With rVV10, we obtain for SrCdSCl2 (P2/m) a harmonic average of the effective mass of holes over crystal directions of 0.677 m_e, a VRH shear modulus G of 12.03 GPa, an E_Hill of 31.56 GPa and a Hill-averaged Poisson ratio of 0.312.
With PET-OMat-S (machine-learned potential), we obtain for CoNb (Pnma) a mean atomic volume of 14 Å³/atom.
With HSE03, we obtain for Re8V (I4/mmm) a mean atomic volume of 14 Å³/atom.
Calculations on FeRuP4 (P2/m) ((001) in-plane biaxial strain of -1%) with DFT-r2SCAN yield an electron band mass of 1.14 m_e.